Calculated properties

Q: What does DFT-LDA give for In₂Sb₂S₃Te₃ (#8)?
A: The calculated energy gap is 0.35 eV.

Task: estimate the DFT (PBE) result for Ti2MoRu3Si3 (Amm2).
Answer: near-Fermi-level density of states (DOS, window half-width ≈ 0.2 eV) 0.748 states/eV per atom